Calculated properties

formula, symmetry, method, remark, mixing energy relative to CsRbAg₆Te₄ and CsRbAg₆S₄ in the C2/m structure [meV per atom]
monoclinic CsRbAg₆Te₂S₂, Cm, LAK, doubtful: it includes the strain energy of another functional's geometry, 5.676
CsRbAg6Te3S, Cm, HISS+SOC, -, 2.702